First-principles data

With vdW-DF, we obtain for Ca2BiSbO6 [No. 148] (remark: without LO-TO splitting) a top zone-centre optical mode of 574 cm-1. With r2SCAN+D3(BJ)-ATM, we obtain for ordered Ba0.75Ca0.25Se [No. 123] (remark: without LO-TO splitting) a top zone-centre optical mode of 194 cm-1. Calculations on Sb2S2Se [No. 166] with DFT-LDA (remark: without LO-TO splitting) yield a top zone-centre optical mode of 273 cm-1. With r²SCAN, we obtain for RaSr2Se3 [No. 164] ((11-20) biaxial strain, ε = -1%) (remark: without LO-TO splitting) a top zone-centre optical mode of 180 cm-1. With r²SCAN, we obtain for Si5C [P-6m2] (remark: without LO-TO splitting) a top zone-centre optical mode of 737 cm-1. Calculations on Ca2AuAs [No. 225] with r²SCAN (remark: without LO-TO splitting) yield a top zone-centre optical mode of 193 cm-1. With GGA-PBEsol, we obtain for InAl2N3 [I-4m2] (at 20 GPa) (remark: without LO-TO splitting) a top zone-centre optical mode of 791 cm-1. Calculations on Y2ScAlN4 [No. 47] with vdW-DF3-opt2 (remark: without LO-TO splitting) yield a top zone-centre optical mode of 659 cm-1.